Relaxed structures from a DFT study of Ta at the Σ17 (530)[001] symmetric tilt grain boundary in bcc Mo

They can include metastable forms and reference structures, such as a clean host or a free molecule. Learned potentials proposed many of the starting structures, and made any amorphous part.

A bicrystal and its third vector (Mo143Ta), relaxed in r2SCAN:
144
Lattice="9.4523 0 -0.0037 4.7262 9.186 -0.0011 -0.0104 0.0022 26.3859" pbc="T T T"
Mo 3.284 4.902 0.521
Mo 6.434 4.903 0.521
Mo 9.584 4.904 0.518
Mo 7.959 7.104 0.649
Mo 11.11 7.104 0.645
Mo 4.808 7.104 0.651
Mo 2.118 0.152 1.606
Mo 5.269 0.152 1.606
Mo 8.419 0.151 1.606
Mo 3.647 2.292 1.949
Mo 6.798 2.292 1.949
Mo 9.948 2.292 1.946
Mo 5.047 4.443 2.58
Mo 8.198 4.443 2.578
Mo 11.349 4.443 2.574
Mo 3.484 6.64 3.038
Mo 6.634 6.641 3.04
Mo 9.786 6.64 3.036
Mo 5.148 8.759 3.646
Mo 8.299 8.76 3.643
Mo 11.45 8.76 3.642
Mo 1.99 1.774 4.176
Mo 5.141 1.774 4.176
Mo 8.292 1.774 4.175
Mo 3.543 3.92 4.698
Mo 6.693 3.92 4.698
Mo 9.844 3.921 4.694
Mo 5.114 6.082 5.238
Mo 8.264 6.082 5.237
Mo 11.415 6.082 5.233
Mo 6.698 8.234 5.791
Mo 9.847 8.234 5.788
Mo 12.999 8.234 5.785
Mo 3.548 1.215 6.318
Mo 6.699 1.213 6.318
Mo 9.85 1.212 6.311
Mo 1.967 3.372 6.867
Mo 5.118 3.373 6.869
Mo 8.267 3.372 6.868
Mo 3.546 5.538 7.396
Mo 6.697 5.538 7.398
Mo 9.846 5.539 7.392
Mo 8.278 7.693 7.947
Mo 5.127 7.693 7.953
Mo 11.425 7.69 7.95
Mo 1.973 0.668 8.49
Mo 5.123 0.668 8.488
Mo 8.272 0.665 8.488
Mo 3.525 2.812 9.012
Mo 6.676 2.814 9.012
Mo 9.827 2.807 8.993
Mo 5.094 5.017 9.538
Mo 8.245 5.019 9.541
Mo 11.4 5.013 9.531
Mo 6.755 7.139 10.148
Mo 9.92 7.139 10.141
Mo 13.058 7.133 10.147
Mo 0.462 0.145 10.611
Mo 3.619 0.135 10.619
Mo 6.766 0.14 10.612
Mo 1.864 2.296 11.234
Mo 5.01 2.308 11.228
Mo 8.155 2.286 11.232
Mo 3.396 4.439 11.583
Mo 6.546 4.448 11.584
Mo 9.72 4.387 11.555
Mo 5.434 6.692 12.543
Ta 8.611 6.622 12.62
Mo 11.751 6.676 12.566
Mo 6.937 8.905 12.684
Mo 10.106 8.919 12.681
Mo 13.25 8.877 12.671
Mo 7.704 4.229 13.721
Mo 4.582 4.295 13.713
Mo 10.868 4.308 13.705
Mo 3.069 2.091 13.834
Mo 9.379 2.071 13.821
Mo 6.21 2.076 13.852
Mo 5.745 9.031 14.812
Mo 8.893 9.036 14.804
Mo 12.052 9.035 14.805
Mo 4.213 6.893 15.151
Mo 7.347 6.901 15.174
Mo 10.519 6.905 15.157
Mo 2.808 4.745 15.772
Mo 5.957 4.741 15.782
Mo 9.107 4.754 15.758
Mo 4.375 2.55 16.237
Mo 7.527 2.543 16.25
Mo 10.675 2.553 16.226
Mo 5.862 0.43 16.849
Mo 9.012 0.428 16.85
Mo 2.71 0.433 16.851
Mo 5.87 7.412 17.38
Mo 9.018 7.416 17.377
Mo 12.17 7.413 17.374
Mo 4.314 5.266 17.9
Mo 7.467 5.265 17.902
Mo 10.614 5.267 17.891
Mo 2.743 3.109 18.435
Mo 5.895 3.106 18.439
Mo 9.046 3.109 18.43
Mo 1.162 0.955 18.99
Mo 4.313 0.955 18.991
Mo 7.463 0.953 18.993
Mo 4.308 7.973 19.52
Mo 7.46 7.974 19.52
Mo 10.611 7.974 19.515
Mo 5.892 5.815 20.072
Mo 9.043 5.815 20.067
Mo 12.192 5.814 20.066
Mo 4.313 3.65 20.598
Mo 7.464 3.649 20.599
Mo 10.615 3.65 20.594
Mo 2.73 1.498 21.151
Mo 5.881 1.497 21.152
Mo 9.032 1.498 21.151
Mo 5.885 8.522 21.69
Mo 9.036 8.522 21.686
Mo 12.187 8.521 21.686
Mo 4.334 6.375 22.213
Mo 7.485 6.375 22.212
Mo 10.636 6.375 22.208
Mo 2.766 4.175 22.741
Mo 5.918 4.173 22.742
Mo 9.068 4.174 22.738
Mo 1.1 2.056 23.348
Mo 4.251 2.055 23.348
Mo 7.402 2.055 23.348
Mo 7.389 9.045 23.808
Mo 10.54 9.044 23.805
Mo 13.691 9.045 23.805
Mo 5.991 6.893 24.439
Mo 9.141 6.892 24.435
Mo 12.292 6.893 24.435
Mo 4.462 4.754 24.781
Mo 7.613 4.752 24.781
Mo 10.763 4.753 24.778
Mo 2.421 2.517 25.744
Mo 5.571 2.517 25.744
Mo 8.724 2.516 25.743
Mo 0.898 0.317 25.865
Mo 4.048 0.315 25.866
Mo 7.199 0.317 25.865

A bicrystal and its third vector (Mo47Ta), relaxed in r2SCAN:
48
Lattice="3.1508 0 -0.0045 -1.5754 9.186 0.0041 -0.0375 0.0053 26.4242" pbc="T T T"
Mo 0.134 4.906 0.52
Mo 1.662 7.106 0.663
Mo 2.112 0.151 1.602
Mo 0.493 2.291 1.949
Mo 1.897 4.442 2.578
Mo 0.334 6.636 3.04
Mo -1.156 8.757 3.647
Mo 1.989 1.769 4.173
Mo 0.392 3.914 4.7
Mo 1.96 6.077 5.239
Mo 0.397 8.227 5.791
Mo 0.398 1.204 6.317
Mo 1.966 3.364 6.864
Mo 0.397 5.531 7.397
Mo -1.177 7.685 7.958
Mo 1.969 0.657 8.488
Mo 0.376 2.797 9.002
Mo 1.953 5.009 9.535
Mo 0.464 7.134 10.154
Mo 0.457 0.119 10.627
Mo 1.834 2.288 11.221
Mo 0.272 4.393 11.565
Ta -0.84 6.634 12.652
Mo 0.614 8.951 12.715
Mo 1.351 4.265 13.739
Mo -0.099 2.08 13.848
Mo -0.592 9.042 14.847
Mo 1.003 6.918 15.215
Mo -0.401 4.758 15.794
Mo 1.17 2.561 16.273
Mo 2.661 0.444 16.891
Mo -0.484 7.427 17.415
Mo 1.107 5.277 17.935
Mo -0.459 3.124 18.47
Mo 1.109 0.97 19.028
Mo 1.103 7.988 19.558
Mo -0.463 5.831 20.105
Mo 1.108 3.665 20.634
Mo 2.673 1.516 21.187
Mo -0.47 8.539 21.724
Mo 1.131 6.393 22.251
Mo -0.438 4.194 22.776
Mo 1.046 2.075 23.386
Mo 1.031 9.067 23.842
Mo -0.362 6.913 24.477
Mo 1.257 4.773 24.818
Mo 2.357 2.532 25.789
Mo 0.836 0.331 25.901
